Simulation summary

an isolated pair of neutral C and Ti atoms, lowest electronic state found, relative to the separate atoms by scalar-relativistic ωB97M-V (remark: not checked against measurements) => interatomic potential energy U(r) at r = 1.4 Å -2.626 eV